Crystal	Symmetry	Method	Theoretical E$_{g}$^dir [eV]
YScInN$_{3}$	Imm2	revTPSS	1.552